Calculated properties

According to r2SCAN+D3(BJ), TaMo3S5Se3 in P3m1 (+2% biaxial strain in the (0001) plane) has a strain normal to the (0001) plane of -0.738 %. At the DFT (PBE) level, AlGaO₃ in R3 (ε_biax = +0.75% in the (0001) plane) shows a strain normal to the (0001) plane of -0.359 %. According to DFT (PBE), Mn3TeO6 in R-3 (-1% biaxial strain in the (0001) plane) (remark: not the ground state) has a strain normal to the (0001) plane of 1.078 %. According to DFT (PBEsol), α-AlLiO₂ (ε_biax = -0.75% in the (0001) plane) has a strain normal to the (0001) plane of 0.185 %. According to DFT (PBEsol), Ge₇Si₃ in R3m (ε_biax = -1.5% in the (0001) plane) has a strain normal to the (0001) plane of 0.644 %. At the DFT (PBEsol) level, Co₃Ti₃Ge₂Si in P6̄ (ε_biax = -2% in the (0001) plane) shows a strain normal to the (0001) plane of 2.006 %. At the DFT (PBEsol) level, AlGaInN₃ in P3m1 (ε_biax = +0.75% in the (0001) plane) shows a strain normal to the (0001) plane of -0.426 %. At the DFT (PBE) level, MoSiC2 in P63mc (-2% biaxial strain in the (0001) plane) shows a strain normal to the (0001) plane of 1.081 %. At the DFT (PBEsol) level, AlGaPAs in P3m1 (ε_biax = +1% in the (0001) plane) shows a strain normal to the (0001) plane of -0.440 %. According to DFT (r2SCAN), Nb₂TaTiN₄ in P3m1 (ε_biax = -1.5% in the (0001) plane) has a strain normal to the (0001) plane of 0.707 %. According to DFT (PBEsol), VZrN₂ in P3̄m1 (ε_biax = -3% in the (0001) plane) has a strain normal to the (0001) plane of 2.003 %. At the DFT (PBEsol) level, Mn₄TaSc in P6̄m2 (ε_biax = +1.6% in the (0001) plane) shows a strain normal to the (0001) plane of -1.561 %. At the DFT (PBE) level, LaYAl2O6 in R32 (+1% biaxial strain in the (0001) plane) shows a strain normal to the (0001) plane of -0.463 %. According to PBE+D3(BJ), 1T-SnSe₂ (ε_biax = -1.5% in the (0001) plane) has a strain normal to the (0001) plane of 1.606 %. At the DFT (PBE) level, ilmenite FeTiO₃ (ε_biax = +3% in the (0001) plane) shows a strain normal to the (0001) plane of -3.034 %. At the DFT (r2SCAN) level, 2H-SiGe (ε_biax = +2.4% in the (0001) plane) shows a strain normal to the (0001) plane of -0.539 %. According to PBE+D3(BJ), ReMo₃S₇Se in P3m1 (ε_biax = -2% in the (0001) plane) has a strain normal to the (0001) plane of 1.089 %. According to DFT (PBEsol), corundum V₂O₃ (ε_biax = +1.5% in the (0001) plane) has a strain normal to the (0001) plane of -1.455 %. According to DFT (PBEsol), Cd₄KP₃ in R3̄m (ε_biax = +1.5% in the (0001) plane) has a strain normal to the (0001) plane of -1.333 %. According to DFT (PBEsol), Al₂Sc₃Y₂N₇ in R3m (ε_biax = -0.5% in the (0001) plane) has a strain normal to the (0001) plane of 0.217 %. At the DFT (PBEsol) level, Cd₂STe in P3m1 (ε_biax = +1% in the (0001) plane) shows a strain normal to the (0001) plane of -0.866 %. According to rev-vdW-DF2, FeMnBr₆ in R3 (ε_biax = +3.6% in the (0001) plane) has a strain normal to the (0001) plane of -1.527 %. According to PBE+D3(BJ), AlBNP in P6̄m2 (ε_biax = -1% in the (0001) plane) has a strain normal to the (0001) plane of -0.018 %. According to PBE+D3(BJ), rhombohedral SbI₃ (ε_biax = -0.5% in the (0001) plane) has a strain normal to the (0001) plane of 0.314 %. According to DFT (PBE), AuNiSn2 in P-6m2 (-3.6% biaxial strain in the (0001) plane) has a strain normal to the (0001) plane of 4.342 %. At the rev-vdW-DF2 level, hexagonal MoTe₂ (ε_biax = -1% in the (0001) plane) shows a strain normal to the (0001) plane of 0.521 %. According to DFT (PBE), Sn4Ge2SeTe5 in P3m1 (+3% biaxial strain in the (0001) plane) has a strain normal to the (0001) plane of -3.163 %. At the DFT (r2SCAN) level, AlBN₂ in R3m (ε_biax = -1% in the (0001) plane) shows a strain normal to the (0001) plane of 0.288 %. At the DFT (PBEsol) level, Al₁₀Cu₄Ru in R3̄m (ε_biax = +2.4% in the (0001) plane) shows a strain normal to the (0001) plane of -1.695 %. According to DFT (PBEsol), Sn₃Se₂Te in P3̄m1 (ε_biax = -1.5% in the (0001) plane) has a strain normal to the (0001) plane of 1.662 %. According to DFT (PBEsol), AlInPAs in R3m (ε_biax = +1% in the (0001) plane) has a strain normal to the (0001) plane of -0.571 %. According to DFT (PBEsol), YLuAl2O6 in P-3m1 (-3.6% biaxial strain in the (0001) plane) has a strain normal to the (0001) plane of 3.850 %.